RaTiS3 (Cmc21, orthorhombic)
functional: r2SCAN+rVV10
formation energy: -2.0 eV per atom

Cs2AgCuBr6 (C2/m, monoclinic)
functional: HSEsol
formation energy: -1.0 eV per atom

K3SbS3 (R3c, rhombohedral)
functional: DFT-PBE
formation energy: -1.0 eV per atom

SrTcN3 (C2/c)
functional: DFT-r2SCAN
formation energy: -0.5 eV per atom

VCoRh (I4mm, tetragonal)
functional: DFT-r2SCAN
formation energy: -0.2 eV per atom

CuZr2NbSe6 (R-3, rhombohedral)
functional: r2SCAN+rVV10
formation energy: -1.2 eV per atom

Sr3CoO4Cl (P4mm, tetragonal)
functional: r2SCAN+U
formation energy: -2.5 eV per atom

LiMg2CoO4 (R-3m, rhombohedral)
functional: r2SCAN+U
formation energy: -2.2 eV per atom

Gd2C (P63/mmc)
functional: DFT-PBE
formation energy: 0.0 eV per atom

Na4SnO3 (Cc, monoclinic)
functional: DFT-PBE
formation energy: -1.3 eV per atom

LiLuO2 (P21/m, monoclinic)
functional: DFT-HSE06
formation energy: -2.9 eV per atom

CsAgAu2Te2 (Cccm, orthorhombic)
functional: r2SCAN+rVV10
formation energy: -0.4 eV per atom